Relaxed structures from a DFT study of these cases:
- cleavage on the (111) plane of AlAs (F-43m)
- the (111) surface of AlAs (F-43m)

They can include metastable forms, forms that only their symmetry keeps from distorting, and reference structures, such as a clean host or a free molecule. Many lattices were held, and may come from another functional. Learned potentials proposed many of the starting structures, and made any amorphous part.

A slab (6 Al and 6 As atoms), relaxed in r2SCAN with the first 4 atoms held:
12
Lattice="4.013 0 0 2.0065 3.4753 0 0 0 29.7" pbc="T T F"
As 0 0 12.803
Al 2.006 1.158 13.622
As 2.006 1.158 16.08
Al 4.013 2.317 16.899
As 2.006 1.158 6.323
Al 4.013 2.317 7.012
As 4.013 2.317 9.536
Al 0 0 10.315
As 4.013 2.317 19.388
Al 0 0 20.175
As 0 0 22.683
Al 2.006 1.158 23.387

A slab (6 Al and 6 As atoms), relaxed in r2SCAN with the first 4 atoms held:
12
Lattice="4.013 0 0 2.0065 3.4753 0 0 0 29.7" pbc="T T F"
As 4.012 0.002 12.803
Al 2.005 1.161 13.622
As 2.005 1.161 16.08
Al 4.012 2.319 16.899
As 2.005 1.161 6.335
Al 4.012 2.319 7.018
As 4.012 2.319 9.538
Al 4.012 0.002 10.319
As 4.012 2.319 19.381
Al 4.012 0.002 20.192
Al 2.005 1.161 22.054
As 4.012 0.002 22.785

A slab (6 Al and 6 As atoms, net moment 1.4 μB), relaxed in r2SCAN with the first 4 atoms held:
12
Lattice="4.013 0 0 2.0065 3.4753 0 0 0 29.7" pbc="T T F"
As 0 0 12.803
Al 2.006 1.158 13.622
As 2.006 1.158 16.08
Al 4.013 2.317 16.899
As 2.006 1.158 6.324
Al 4.013 2.317 7.024
As 4.013 2.317 9.531
Al 0 0 10.327
As 4.013 2.317 19.374
Al 0 0 20.173
As 0 0 22.659
Al 2.006 1.158 23.401

A slab (6 Al and 6 As atoms, net moment 1.3 μB), relaxed in r2SCAN with the first 4 atoms held:
12
Lattice="4.013 0 0 2.0065 3.4753 0 0 0 29.7" pbc="T T F"
As 4.012 0.002 12.803
Al 2.006 1.16 13.622
As 2.006 1.16 16.08
Al 4.012 2.319 16.899
As 2.003 1.159 6.329
Al 4.009 2.317 7.027
As 4.01 2.318 9.532
Al 4.01 0.001 10.329
As 4.008 2.317 19.372
Al 6.014 3.475 20.213
Al 2.013 1.164 22.147
As 0.006 0.006 22.85

A slab (24 Al and 24 As atoms, net moment 5 μB), relaxed in r2SCAN with the first 16 atoms held:
48
Lattice="8.0259 0 0 4.013 6.9506 0 0 0 29.7" pbc="T T F"
As 4.012 0.002 12.803
As 8.025 0.002 12.803
As 6.018 3.478 12.803
As 10.031 3.478 12.803
Al 2.005 1.161 13.622
Al 6.018 1.161 13.622
Al 4.012 4.636 13.622
Al 8.025 4.636 13.622
As 2.005 1.161 16.08
As 6.018 1.161 16.08
As 4.012 4.636 16.08
As 8.025 4.636 16.08
Al 4.012 2.319 16.899
Al 8.025 2.319 16.899
Al 6.018 5.795 16.899
Al 10.031 5.795 16.899
As 2.005 1.161 6.326
As 6.018 1.161 6.326
As 4.012 4.636 6.326
As 8.025 4.636 6.326
Al 4.012 2.319 7.025
Al 8.025 2.319 7.025
Al 6.018 5.795 7.025
Al 10.031 5.795 7.025
As 4.012 2.319 9.529
As 8.025 2.319 9.529
As 6.018 5.795 9.529
As 10.031 5.795 9.529
Al 4.012 0.002 10.329
Al 8.025 0.002 10.329
Al 6.018 3.478 10.329
Al 10.031 3.478 10.329
As 4.012 2.319 19.372
As 8.025 2.319 19.372
As 6.018 5.795 19.372
As 10.031 5.795 19.372
Al 4.012 0.002 20.211
Al 8.025 0.002 20.211
Al 6.018 3.478 20.211
Al 10.031 3.478 20.211
Al 2.005 1.161 22.145
Al 6.018 1.161 22.145
Al 4.012 4.636 22.145
Al 8.025 4.636 22.145
As 4.012 0.002 22.847
As 8.025 0.002 22.847
As 6.018 3.478 22.847
As 10.031 3.478 22.847

A slab (24 Al and 24 As atoms), relaxed in r2SCAN with the first 12 atoms held:
48
Lattice="8.0259 0 0 4.013 6.9506 0 0 0 32.2" pbc="T T F"
Al 2.006 1.158 13.622
Al 6.019 1.158 13.622
Al 4.013 4.633 13.622
Al 8.026 4.633 13.622
As 2.006 1.158 16.08
As 6.019 1.158 16.08
As 4.013 4.633 16.08
As 8.026 4.633 16.08
Al 4.013 2.316 16.899
Al 8.026 2.316 16.899
Al 6.019 5.792 16.899
Al 10.032 5.792 16.899
As 2.066 1.188 6.067
As 5.963 1.19 6.064
As 4.016 4.566 6.067
Al 8.027 1.765 7.136
Al 4.014 2.315 7.131
Al 5.545 6.065 7.142
Al 10.51 6.066 7.136
As 8.026 2.357 9.514
As 6.053 5.772 9.522
As 9.997 5.771 9.514
As 4.013 2.316 9.575
Al 8.023 0.001 10.323
Al 4.014 0.019 10.358
Al 2.022 3.465 10.357
Al 6.003 3.464 10.358
As -0.001 0 12.789
As 6.023 3.476 12.813
As 10.029 3.477 12.81
As 8.026 6.947 12.813
As 6.019 5.792 19.324
As 3.952 2.351 19.367
As 8.088 2.351 19.368
As 10.033 5.72 19.368
Al 4.03 0.009 20.067
Al 8.008 0.009 20.068
Al 6.02 3.455 20.067
Al 2.006 3.475 20.497
As 6.019 3.494 22.498
As 4.029 6.941 22.499
As 8.009 6.94 22.498
Al 6.019 1.158 22.696
As 2.007 3.474 23.184
Al 2.006 0.863 23.643
Al 4.267 4.78 23.643
Al 7.772 4.779 23.642
As 6.02 5.791 25.221

A slab (24 Al and 24 As atoms), relaxed in r2SCAN with the first 16 atoms held:
48
Lattice="8.0259 0 0 4.013 6.9506 0 0 0 29.7" pbc="T T F"
As 0 0 12.803
As 4.013 0 12.803
As 2.006 3.475 12.803
As 6.019 3.475 12.803
Al 2.006 1.158 13.622
Al 6.019 1.158 13.622
Al 4.013 4.634 13.622
Al 8.026 4.634 13.622
As 2.006 1.158 16.08
As 6.019 1.158 16.08
As 4.013 4.634 16.08
As 8.026 4.634 16.08
Al 4.013 2.317 16.899
Al 8.026 2.317 16.899
Al 6.019 5.792 16.899
Al 10.032 5.792 16.899
As 4.157 3.937 5.919
As 7.884 3.937 5.923
As 2.007 0.639 6.457
Al 10.034 4.824 6.501
Al 6.02 5.192 6.907
As 6.021 0.254 7.165
Al 3.986 1.855 7.166
Al 8.055 1.855 7.169
As 6.02 5.709 9.445
As 10.032 6.007 9.442
As 3.982 2.312 9.592
As 8.058 2.311 9.595
Al 0.084 0.005 10.344
Al 3.928 0.007 10.346
Al 10.033 3.536 10.273
Al 6.02 3.434 10.352
As 8.005 2.315 19.323
As 6.013 5.771 19.323
As 3.957 2.28 19.415
As 10.117 5.836 19.448
Al 5.993 3.456 20.159
Al 9.952 3.503 20.189
Al 8.014 6.86 20.191
Al 0.114 0.061 20.383
Al 3.853 2.218 22.601
As 5.92 3.413 22.635
As 9.709 3.269 22.695
Al 5.208 5.922 22.749
As 7.69 6.765 22.697
Al 7.737 1.543 22.75
Al 9.846 5.679 23.266
As 11.645 6.718 24.513

A slab (24 Al and 24 As atoms, net moment 1.4 μB), relaxed in r2SCAN with the first 16 atoms held:
48
Lattice="8.0259 0 0 4.013 6.9506 0 0 0 29.7" pbc="T T F"
As 0 0 12.803
As 4.013 0 12.803
As 2.006 3.475 12.803
As 6.019 3.475 12.803
Al 2.006 1.158 13.622
Al 6.019 1.158 13.622
Al 4.013 4.634 13.622
Al 8.026 4.634 13.622
As 2.006 1.158 16.08
As 6.019 1.158 16.08
As 4.013 4.634 16.08
As 8.026 4.634 16.08
Al 4.013 2.317 16.899
Al 8.026 2.317 16.899
Al 6.019 5.792 16.899
Al 10.032 5.792 16.899
As 4.154 3.917 5.907
As 7.885 3.916 5.909
As 2.007 0.615 6.507
Al 10.033 4.808 6.509
Al 6.019 5.151 6.915
As 6.02 0.24 7.17
Al 8.035 1.85 7.179
Al 4.005 1.85 7.178
As 6.019 5.698 9.441
As 10.031 5.996 9.448
As 3.982 2.3 9.594
As 8.057 2.3 9.596
Al 10.033 3.525 10.282
Al 6.019 3.427 10.357
Al 4.097 6.944 10.353
Al 7.94 6.946 10.355
As 8.004 2.317 19.318
As 6.008 5.777 19.318
As 3.957 2.285 19.404
As 10.114 5.841 19.442
Al 5.991 3.462 20.153
Al 9.95 3.506 20.182
Al 8.011 6.866 20.184
Al 0.111 0.066 20.391
Al 3.848 2.224 22.608
As 5.916 3.419 22.627
As 9.706 3.278 22.687
As 7.689 6.77 22.689
Al 7.727 1.545 22.751
Al 5.198 5.924 22.751
Al 9.852 5.691 23.26
As 11.647 6.728 24.52

A slab (24 Al and 24 As atoms), relaxed in r2SCAN with the first 12 atoms held:
48
Lattice="8.0259 0 0 4.013 6.9506 0 0 0 32.2" pbc="T T F"
As 0 0 15.261
As 4.013 0 15.261
As 2.006 3.475 15.261
As 6.019 3.475 15.261
Al 2.006 1.158 16.08
Al 6.019 1.158 16.08
Al 4.013 4.634 16.08
Al 8.026 4.634 16.08
As 2.006 1.158 18.537
As 6.019 1.158 18.537
As 4.013 4.634 18.537
As 8.026 4.634 18.537
Al 2.006 3.474 7.761
As 6.019 1.153 8.497
As 2.006 1.259 8.714
As 3.925 4.578 8.715
As 8.113 4.578 8.715
Al 6.019 5.791 9.271
Al 4.154 2.231 9.617
Al 7.885 2.231 9.617
Al 10.032 5.95 9.618
As 6.019 5.789 11.816
As 4.016 2.311 12.046
As 8.023 2.311 12.046
As 10.032 5.793 12.047
Al 2.006 3.472 12.813
Al 6.019 3.492 12.798
Al 4.03 6.938 12.799
Al 8.009 6.938 12.799
Al 4.01 2.318 19.351
Al 8.028 2.318 19.351
Al 6.019 5.793 19.352
Al 10.032 5.79 19.365
As 4.004 2.313 21.807
As 8.035 2.313 21.807
As 6.019 5.807 21.808
As 10.032 5.796 21.82
Al 6.019 3.479 22.579
Al 0.007 0.007 22.689
Al 4.006 0.007 22.689
Al 2.006 3.47 22.686
As 6.019 3.48 25.093
As 0.221 0.131 25.165
As 3.792 0.131 25.165
Al 6.019 0.989 25.183
As 2.006 3.223 25.163
Al 3.862 4.724 25.183
Al 8.177 4.724 25.183

A slab (24 Al and 24 As atoms), relaxed in r2SCAN with the first 12 atoms held:
48
Lattice="8.0259 0 0 4.013 6.9506 0 0 0 32.2" pbc="T T F"
As 0 -0.001 15.261
As 4.013 -0.001 15.261
As 2.006 3.475 15.261
As 6.019 3.475 15.261
Al 2.006 1.158 16.08
Al 6.019 1.158 16.08
Al 4.013 4.633 16.08
Al 8.026 4.633 16.08
As 2.006 1.158 18.537
As 6.019 1.158 18.537
As 4.013 4.633 18.537
As 8.026 4.633 18.537
Al 4.01 6.944 7.757
As 8.026 4.63 8.498
As 1.914 1.101 8.713
As 6.107 1.102 8.713
As 4.012 4.731 8.715
Al 4.01 2.311 9.267
Al 8.025 2.475 9.616
Al 6.159 5.707 9.617
Al 9.891 5.707 9.617
As 4.011 2.313 11.814
As 8.026 2.317 12.045
As 6.022 5.787 12.047
As 10.029 5.787 12.046
Al 4.013 0.017 12.797
Al 2.023 3.462 12.799
Al 6.001 3.461 12.797
Al 4.012 6.948 12.812
Al 6.017 5.793 19.34
Al 4.015 2.315 19.358
Al 8.024 2.312 19.356
Al 10.034 5.795 19.355
As 4.032 2.306 21.828
As 8.007 2.308 21.825
As 6.019 5.794 21.763
As 10.032 5.815 21.822
Al 10.032 3.477 22.605
Al 6.02 3.53 22.706
Al 4.056 6.925 22.703
Al 7.981 6.924 22.706
Al 4.162 2.232 25.025
Al 7.871 2.232 25.028
Al 10.03 5.972 25.036
As 10.029 3.479 25.103
As 6.018 3.73 25.16
As 4.23 6.827 25.158
As 7.805 6.828 25.16
